Computed values

Ga-site-doped GaN (P63mc, [Si]/([Si]+[Ga]) = 6.25%, N_Si = 2.7×10²¹ cm⁻³), periodic neutral impurities, r2SCAN lattice of the undoped host, spin-orbit coupling neglected
functional: DFT (r2SCAN)
remark: not checked against measurements
doping-induced valence band edge shift (aligned at the host cores): -0.077 eV
valence-band-edge spectral weight after doping: 83 %
Si character at the top of the valence band: 0.3 %
doping-induced conduction band edge shift (aligned at the host cores): -0.162 eV
conduction-band-edge spectral weight after doping: 98 %
silicon character of the conduction band edge: 2.8 %

F-43m GaAs containing 3.4×10²⁰ cm⁻³ of N_As defects (1.56% of As sites), periodic neutral impurities, r2SCAN lattice of the undoped host, spin-orbit coupling neglected
functional: LAK on r2SCAN geometries
remark: not checked against measurements
doping-induced valence band edge shift (aligned at the host cores): -0.015 eV
valence-band-edge spectral weight after doping: 97 %
N character at the top of the valence band: 0.6 %

cubic In<sub>2</sub>O<sub>3</sub> (Ia-3) doped with 1.9×10²¹ cm⁻³ Ti (6.25% of the In sites), neutral dopant in a periodic supercell, site coordinated by 6 O, undoped r2SCAN lattice parameters, site symmetry 2, without SOC
functional: LAK on r2SCAN geometries
remark: not checked against measurements; another form is close in energy, and other methods may prefer it
doping-induced valence band edge shift (aligned at the host cores): -0.059 eV
valence-band-edge spectral weight after doping: 86 %
Ti character at the top of the valence band: 0.1 %
doping-induced conduction band edge shift (aligned at the host cores): 0.111 eV
conduction-band-edge spectral weight after doping: 96 %
titanium character of the conduction band edge: 1.1 %

F-43m GaAs containing 6.9×10²⁰ cm⁻³ of Si_As defects (3.12% of As sites), periodic neutral impurities, r2SCAN lattice of the undoped host, spin-orbit coupling neglected
functional: LAK on r2SCAN geometries
remark: not checked against measurements
doping-induced valence band edge shift (aligned at the host cores): 0.105 eV
valence-band-edge spectral weight after doping: 96 %
Si character at the top of the valence band: 3.7 %
doping-induced conduction band edge shift (aligned at the host cores): 0.076 eV
conduction-band-edge spectral weight after doping: 92 %
silicon character of the conduction band edge: 0.4 %

4H-SiC:P (P63mc, 0.781% of Si sites, [P] = 3.8×10²⁰ cm⁻³), periodic neutral impurity centers of 3m symmetry, pseudo-cubic site with a first shell of 4 C, pristine r2SCAN lattice vectors, non-SOC calculation
functional: LAK on r2SCAN geometries
remark: not checked against measurements; another form is close in energy, and other methods may prefer it
doping-induced valence band edge shift (aligned at the host cores): -0.012 eV
valence-band-edge spectral weight after doping: 99 %
P character at the top of the valence band: 0.1 %
doping-induced conduction band edge shift (aligned at the host cores): -0.038 eV
conduction-band-edge spectral weight after doping: 94 %
phosphorus character of the conduction band edge: 2.0 %

4H-SiC (P63mc) with Al on 1.56% of the Si sites (7.6×10²⁰ cm⁻³), periodic array of neutral dopants, site beside 4 C (hexagonal), at the undoped r2SCAN lattice, site symmetry 3m, no spin-orbit coupling
functional: TASK on r2SCAN geometries
remark: not checked against measurements; another form is close in energy, and other methods may prefer it
doping-induced valence band edge shift (aligned at the host cores): 0.065 eV
valence-band-edge spectral weight after doping: 92 %
Al character at the top of the valence band: 1.4 %
doping-induced conduction band edge shift (aligned at the host cores): 0.042 eV
conduction-band-edge spectral weight after doping: 99 %
aluminum character of the conduction band edge: 0.5 %

Fd-3m Si_(1−x)B_x with x = 1.85% (9.2×10²⁰ substitutional B atoms per cm³), periodic neutral impurities, r2SCAN lattice of the undoped host, spin-orbit coupling neglected
functional: LAK on r2SCAN geometries
remark: not checked against measurements
doping-induced valence band edge shift (aligned at the host cores): 0.096 eV
valence-band-edge spectral weight after doping: 99 %
B character at the top of the valence band: 2.6 %
doping-induced conduction band edge shift (aligned at the host cores): 0.082 eV
conduction-band-edge spectral weight after doping: 99 %
boron character of the conduction band edge: 0.6 %

W-doped SnO<sub>2</sub> (P42/mnm, 4.17% of Sn sites substituted, 1.1×10²¹ cm⁻³), periodic neutral impurities, r2SCAN lattice of the undoped host, spin-orbit coupling neglected
functional: TASK on r2SCAN geometries
remark: not checked against measurements; dopant states pin the Fermi level, so the carrier count is an estimate
doping-induced valence band edge shift (aligned at the host cores): -0.022 eV
valence-band-edge spectral weight after doping: 100 %
W character at the top of the valence band: 0.0 %
VB edge exchange splitting (minority spin minus majority spin): -0.006 eV
doping-induced conduction band edge shift (aligned at the host cores): 0.090 eV
conduction-band-edge spectral weight after doping: 94 %

In<sub>2</sub>O<sub>3</sub> (Ia-3) doped with antimony to 9.5×10²⁰ cm⁻³ (3.12% of the indium sites), neutral dopant in a periodic supercell, site coordinated by 6 O, undoped r2SCAN lattice parameters, site symmetry -3, without SOC
functional: TASK on r2SCAN geometries
remark: not checked against measurements; another form is close in energy, and other methods may prefer it; its carriers just fill a band of the ordered array, and might be free in a random alloy
doping-induced valence band edge shift (aligned at the host cores): -0.059 eV
valence-band-edge spectral weight after doping: 94 %
Sb character at the top of the valence band: 0.1 %
doping-induced conduction band edge shift (aligned at the host cores): -0.299 eV
conduction-band-edge spectral weight after doping: 92 %
antimony character of the conduction band edge: 6.7 %

F-43m SiGe containing 8.7×10²⁰ cm⁻³ of C_Si defects (3.7% of Si sites), ordered alloy, neutral dopants in a periodic supercell, undoped r2SCAN lattice parameters, without SOC
functional: LAK on r2SCAN geometries
remark: not checked against measurements
doping-induced valence band edge shift (aligned at the host cores): -0.004 eV
valence-band-edge spectral weight after doping: 97 %
C character at the top of the valence band: 1.4 %

Ga-site-doped GaN (P63mc, [Ge]/([Ge]+[Ga]) = 2.78%, N_Ge = 1.2×10²¹ cm⁻³), periodic neutral impurities, r2SCAN lattice of the undoped host, spin-orbit coupling neglected
functional: LAK on r2SCAN geometries
remark: not checked against measurements
doping-induced valence band edge shift (aligned at the host cores): -0.044 eV
valence-band-edge spectral weight after doping: 96 %
Ge character at the top of the valence band: 0.2 %
doping-induced conduction band edge shift (aligned at the host cores): -0.117 eV
conduction-band-edge spectral weight after doping: 98 %
germanium character of the conduction band edge: 2.4 %

Bi-doped SiGe (F-43m, 6.25% of Ge sites substituted, 1.5×10²¹ cm⁻³), ordered alloy, neutral dopants in a periodic supercell, undoped r2SCAN lattice parameters, without SOC
functional: DFT (r2SCAN)
remark: not checked against measurements
doping-induced valence band edge shift (aligned at the host cores): -0.051 eV
valence-band-edge spectral weight after doping: 98 %
Bi character at the top of the valence band: 5.1 %
doping-induced conduction band edge shift (aligned at the host cores): -0.150 eV
conduction-band-edge spectral weight after doping: 87 %
bismuth character of the conduction band edge: 9.1 %

3C-SiC (F-43m) containing 3.0×10²¹ cm⁻³ of substitutional Al_Si (6.25% of the Si sublattice), periodic neutral impurities, r2SCAN lattice of the undoped host, spin-orbit coupling neglected
functional: LAK on r2SCAN geometries
remark: not checked against measurements
doping-induced valence band edge shift (aligned at the host cores): 0.143 eV
valence-band-edge spectral weight after doping: 93 %
Al character at the top of the valence band: 3.2 %
doping-induced conduction band edge shift (aligned at the host cores): 0.130 eV
conduction-band-edge spectral weight after doping: 99 %
aluminum character of the conduction band edge: 3.3 %

F-43m InP containing 3.1×10²⁰ cm⁻³ of Be_In defects (1.56% of In sites), neutral dopant repeated periodically, cell clamped at the dopant-free r2SCAN+rVV10 lattice, SO coupling ignored
functional: LAK on r2SCAN geometries
remark: not checked against measurements
doping-induced valence band edge shift (aligned at the host cores): 0.025 eV
valence-band-edge spectral weight after doping: 98 %
Be character at the top of the valence band: 0.2 %
doping-induced conduction band edge shift (aligned at the host cores): 0.020 eV
conduction-band-edge spectral weight after doping: 100 %
beryllium character of the conduction band edge: 0.3 %

crystalline InGaZnO<sub>4</sub> (R3m) at a substitutional Be doping level of 1.4×10²¹/cm³ (Zn-site fraction 11.1%), ordered uncharged dopants in a crystal with separate gallium and zinc layers, r2SCAN-optimized lattice of the undoped material, spin-orbit effects ignored
functional: DFT (r2SCAN)
remark: not checked against measurements
doping-induced valence band edge shift (aligned at the host cores): -0.071 eV
valence-band-edge spectral weight after doping: 82 %
Be character at the top of the valence band: 0.1 %
doping-induced conduction band edge shift (aligned at the host cores): 0.013 eV
conduction-band-edge spectral weight after doping: 100 %
beryllium character of the conduction band edge: 0.6 %

F-doped β-Ga<sub>2</sub>O<sub>3</sub> (C2/m, 5.56% of O sites substituted, 3.2×10²¹ cm⁻³), ordered neutral dopants, 3 Ga neighbors (1 tetrahedral), undoped-host lattice (r2SCAN), site sym. m, w/o SOC
functional: LAK on r2SCAN geometries
remark: not checked against measurements; another form is close in energy, and other methods may prefer it
doping-induced valence band edge shift (aligned at the host cores): -0.103 eV
valence-band-edge spectral weight after doping: 87 %
F character at the top of the valence band: 0.4 %
doping-induced conduction band edge shift (aligned at the host cores): -0.267 eV
conduction-band-edge spectral weight after doping: 97 %
fluorine character of the conduction band edge: 1.7 %

P-doped InAs (F-43m, 6.25% of As sites substituted, 1.1×10²¹ cm⁻³), neutral dopant repeated periodically, cell clamped at the dopant-free r2SCAN+rVV10 lattice, SO coupling ignored
functional: DFT (r2SCAN)
remark: not checked against measurements
doping-induced valence band edge shift (aligned at the host cores): -0.022 eV
valence-band-edge spectral weight after doping: 100 %
P character at the top of the valence band: 4.0 %
doping-induced conduction band edge shift (aligned at the host cores): -0.001 eV
conduction-band-edge spectral weight after doping: 100 %
phosphorus character of the conduction band edge: 2.9 %

F-43m SiGe containing 8.7×10²⁰ cm⁻³ of Ga_Si defects (3.7% of Si sites), ordered alloy, neutral dopants in a periodic supercell, undoped r2SCAN lattice parameters, without SOC
functional: TASK on r2SCAN geometries
remark: not checked against measurements
doping-induced valence band edge shift (aligned at the host cores): 0.157 eV
valence-band-edge spectral weight after doping: 94 %
Ga character at the top of the valence band: 4.6 %
doping-induced conduction band edge shift (aligned at the host cores): 0.071 eV
conduction-band-edge spectral weight after doping: 98 %
gallium character of the conduction band edge: 1.2 %

2H-MoS<sub>2</sub> (P63/mmc) with 6.25% of the S atoms replaced by Br (2.3×10²¹ cm⁻³), layered bulk, neutral dopants in a periodic supercell, undoped r2SCAN+rVV10 lattice parameters, without SOC
functional: HSE06 on r2SCAN+rVV10 geometries
remark: not checked against measurements
doping-induced valence band edge shift (aligned at the host cores): -0.041 eV
valence-band-edge spectral weight after doping: 96 %
Br character at the top of the valence band: 0.4 %
VB edge exchange splitting (minority spin minus majority spin): 0.104 eV

crystalline InGaZnO<sub>4</sub> (R3m) at a substitutional Ge doping level of 1.4×10²¹/cm³ (Zn-site fraction 11.1%), ordered uncharged dopants in a crystal with separate gallium and zinc layers, r2SCAN-optimized lattice of the undoped material, spin-orbit effects ignored
functional: TASK on r2SCAN geometries
remark: not checked against measurements
doping-induced valence band edge shift (aligned at the host cores): -0.175 eV
valence-band-edge spectral weight after doping: 73 %
Ge character at the top of the valence band: 0.1 %
doping-induced conduction band edge shift (aligned at the host cores): -0.265 eV
conduction-band-edge spectral weight after doping: 96 %
germanium character of the conduction band edge: 2.7 %

Br-doped SnO<sub>2</sub> (P42/mnm, 2.08% of O sites substituted, 1.1×10²¹ cm⁻³), periodic array of neutral dopants, at the undoped r2SCAN lattice, site symmetry m, no spin-orbit coupling
functional: DFT (r2SCAN)
remark: not checked against measurements; another form is close in energy, and other methods may prefer it
doping-induced valence band edge shift (aligned at the host cores): -0.029 eV
valence-band-edge spectral weight after doping: 89 %
Br character at the top of the valence band: 2.2 %
doping-induced conduction band edge shift (aligned at the host cores): -0.009 eV
conduction-band-edge spectral weight after doping: 98 %
bromine character of the conduction band edge: 1.3 %

P63mc 4H-SiC with 2.08% Sb occupancy of the Si sublattice (1.0×10²¹ cm⁻³), dopants: neutral and periodic, site: hexagonal, neighbors: 4 C, lattice: undoped r2SCAN, site symmetry: 3m, SOC: off
functional: TASK on r2SCAN geometries
remark: not checked against measurements; another form is close in energy, and other methods may prefer it
doping-induced valence band edge shift (aligned at the host cores): -0.042 eV
valence-band-edge spectral weight after doping: 99 %
Sb character at the top of the valence band: 0.7 %
doping-induced conduction band edge shift (aligned at the host cores): -0.086 eV
conduction-band-edge spectral weight after doping: 99 %
antimony character of the conduction band edge: 7.3 %

Ge-doped InAs (F-43m, 6.25% of In sites substituted, 1.1×10²¹ cm⁻³), neutral dopant repeated periodically, cell clamped at the dopant-free r2SCAN+rVV10 lattice, SO coupling ignored
functional: DFT (r2SCAN)
remark: not checked against measurements; the doped cell's gap is inverted
doping-induced valence band edge shift (aligned at the host cores): -0.068 eV
valence-band-edge spectral weight after doping: 98 %
Ge character at the top of the valence band: 0.7 %
doping-induced conduction band edge shift (aligned at the host cores): -0.268 eV
conduction-band-edge spectral weight after doping: 91 %
germanium character of the conduction band edge: 5.2 %

crystalline InGaZnO<sub>4</sub> (R3m) at a substitutional Zr doping level of 1.4×10²¹/cm³ (Ga-site fraction 11.1%), ordered uncharged dopants in a crystal with separate gallium and zinc layers, r2SCAN-optimized lattice of the undoped material, spin-orbit effects ignored
functional: LAK on r2SCAN geometries
remark: not checked against measurements
doping-induced valence band edge shift (aligned at the host cores): -0.055 eV
valence-band-edge spectral weight after doping: 96 %
Zr character at the top of the valence band: 0.2 %
doping-induced conduction band edge shift (aligned at the host cores): 0.074 eV
conduction-band-edge spectral weight after doping: 96 %
zirconium character of the conduction band edge: 0.9 %

Fd-3m Ge_(1−x)In_x with x = 0.463% (2.0×10²⁰ substitutional In atoms per cm³), regularly spaced neutral dopants, constrained to the pristine r2SCAN cell, no SO coupling, CBM assigned to the L point
functional: DFT (r2SCAN)
remark: not checked against measurements
doping-induced valence band edge shift (aligned at the host cores): 0.044 eV
valence-band-edge spectral weight after doping: 96 %
In character at the top of the valence band: 1.4 %
doping-induced conduction band edge shift (aligned at the host cores): 0.021 eV
conduction-band-edge spectral weight after doping: 99 %
indium character of the conduction band edge: 0.3 %

crystalline InGaZnO<sub>4</sub> (R3m) at a substitutional Ta doping level of 3.1×10²¹/cm³ (Ga-site fraction 25%), ordered uncharged dopants in a crystal with separate gallium and zinc layers, r2SCAN-optimized lattice of the undoped material, spin-orbit effects ignored
functional: HSE06 on r2SCAN geometries
remark: not checked against measurements; dopant states pin the Fermi level, so the carrier count is an estimate
doping-induced valence band edge shift (aligned at the host cores): -0.236 eV
valence-band-edge spectral weight after doping: 88 %
Ta character at the top of the valence band: 0.7 %
VB edge exchange splitting (minority spin minus majority spin): 0.004 eV
doping-induced conduction band edge shift (aligned at the host cores): -0.435 eV
conduction-band-edge spectral weight after doping: 96 %

Sc-doped InAs (F-43m, 6.25% of In sites substituted, 1.1×10²¹ cm⁻³), neutral dopant repeated periodically, cell clamped at the dopant-free r2SCAN+rVV10 lattice, SO coupling ignored
functional: TASK on r2SCAN geometries
remark: not checked against measurements
doping-induced valence band edge shift (aligned at the host cores): -0.146 eV
valence-band-edge spectral weight after doping: 90 %
Sc character at the top of the valence band: 5.2 %
doping-induced conduction band edge shift (aligned at the host cores): 0.236 eV
conduction-band-edge spectral weight after doping: 91 %
scandium character of the conduction band edge: 1.0 %

Bi-doped InAs (F-43m, 6.25% of As sites substituted, 1.1×10²¹ cm⁻³), neutral dopant repeated periodically, cell clamped at the dopant-free r2SCAN+rVV10 lattice, SO coupling ignored
functional: TASK on r2SCAN geometries
remark: not checked against measurements
doping-induced valence band edge shift (aligned at the host cores): 0.133 eV
valence-band-edge spectral weight after doping: 93 %
Bi character at the top of the valence band: 12 %
doping-induced conduction band edge shift (aligned at the host cores): 0.038 eV
conduction-band-edge spectral weight after doping: 98 %
bismuth character of the conduction band edge: 2.6 %

Sn-doped SiGe (F-43m, 6.25% of Si sites substituted, 1.5×10²¹ cm⁻³), ordered alloy, neutral dopants in a periodic supercell, undoped r2SCAN lattice parameters, without SOC
functional: DFT (r2SCAN)
remark: not checked against measurements
doping-induced valence band edge shift (aligned at the host cores): 0.059 eV
valence-band-edge spectral weight after doping: 96 %
Sn character at the top of the valence band: 6.0 %
doping-induced conduction band edge shift (aligned at the host cores): 0.005 eV
conduction-band-edge spectral weight after doping: 98 %
tin character of the conduction band edge: 4.1 %

Ti-doped β-Ga<sub>2</sub>O<sub>3</sub> (C2/m, 8.33% of Ga sites substituted, 3.2×10²¹ cm⁻³), neutral dopant in a periodic supercell, site coordinated by 6 O, undoped r2SCAN lattice parameters, without SOC
functional: DFT (r2SCAN)
remark: not checked against measurements; dopant states pin the Fermi level, so the carrier count is an estimate
doping-induced valence band edge shift (aligned at the host cores): -0.049 eV
valence-band-edge spectral weight after doping: 98 %
Ti character at the top of the valence band: 0.2 %
VB edge exchange splitting (minority spin minus majority spin): -0.003 eV
doping-induced conduction band edge shift (aligned at the host cores): 0.217 eV
conduction-band-edge spectral weight after doping: 66 %

3C-SiC (F-43m) containing 1.5×10²¹ cm⁻³ of substitutional P_C (3.12% of the C sublattice), periodic neutral impurities, r2SCAN lattice of the undoped host, spin-orbit coupling neglected
functional: HSE06 on r2SCAN geometries
remark: not checked against measurements
doping-induced valence band edge shift (aligned at the host cores): -0.008 eV
valence-band-edge spectral weight after doping: 97 %
P character at the top of the valence band: 4.7 %
doping-induced conduction band edge shift (aligned at the host cores): -0.148 eV
conduction-band-edge spectral weight after doping: 99 %
phosphorus character of the conduction band edge: 3.0 %

Bi-substituted Si (Fd-3m, dopant site fraction 3.12%, dopant density 1.5×10²¹ cm⁻³), periodic neutral impurities, r2SCAN lattice of the undoped host, spin-orbit coupling neglected
functional: TASK on r2SCAN geometries
remark: not checked against measurements
doping-induced valence band edge shift (aligned at the host cores): -0.047 eV
valence-band-edge spectral weight after doping: 97 %
Bi character at the top of the valence band: 6.8 %
doping-induced conduction band edge shift (aligned at the host cores): -0.217 eV
conduction-band-edge spectral weight after doping: 78 %
bismuth character of the conduction band edge: 12 %